Computed values

Y3Ge2 (P4/mbm) by r2SCAN => phonon-limited resistivity along the most conductive direction at 300 K 104.35 μΩ·cm
Tb2Rh2Ge (C2/c) by r2SCAN => phonon-limited resistivity along the most conductive direction at 300 K 65.49 μΩ·cm
Sc4As3Se (Cmmm) by r2SCAN => phonon-limited resistivity along the most conductive direction at 300 K 16.33 μΩ·cm
Hf6N (P-31m) by r2SCAN => phonon-limited resistivity along the most conductive direction at 300 K 58.45 μΩ·cm
CsCl-type BePd by PBEsol => phonon-limited resistivity along the most conductive direction at 300 K 9.57 μΩ·cm, ratio of the resistivity along the least conductive direction to that along the most conductive 1.00, electron-phonon resistivity at 77 K in the Ziman approximation 1.18 μΩ·cm, phonon-limited temperature coefficient of resistivity α (300 K) 0.408 % per K, τ_Drude(300 K) 10.1 fs, DFT-PBEsol intraband plasma frequency 7.11 eV
Y3Si2 (P4/mbm) by r2SCAN => phonon-limited resistivity along the most conductive direction at 300 K 87.10 μΩ·cm
Hf2B3 (Cmcm) by PBEsol => phonon-limited resistivity along the most conductive direction at 300 K 12.10 μΩ·cm, ratio of the resistivity along the least conductive direction to that along the most conductive 1.79, electron-phonon resistivity at 77 K in the Ziman approximation 1.83 μΩ·cm, phonon-limited temperature coefficient of resistivity α (300 K) 0.442 % per K, τ_Drude(300 K) 15.7 fs, DFT-PBEsol intraband plasma frequency 4.28 eV
Nb2CH (P3m1) by r2SCAN => phonon-limited resistivity along the most conductive direction at 300 K 10.83 μΩ·cm